Calculated properties

| Formula | Space group | Functional | Result |
|---|---|---|---|
| cerium monosilicide | Pnma, No. 62 | DFT-r2SCAN | principal component of the electric field gradient at the silicon site -3.16 ×10²¹ V/m²; (Vxx − Vyy)/Vzz at the Si site 0.75 |
| Ce2SiO4Se | Pbcm, No. 57 | r2SCAN+U | principal component of the electric field gradient at the silicon site 2.12 ×10²¹ V/m²; (Vxx − Vyy)/Vzz at the Si site 0.13; principal component of the electric field gradient at the selenium site 2.34 ×10²¹ V/m²; (Vxx − Vyy)/Vzz at the Se site 0.72 |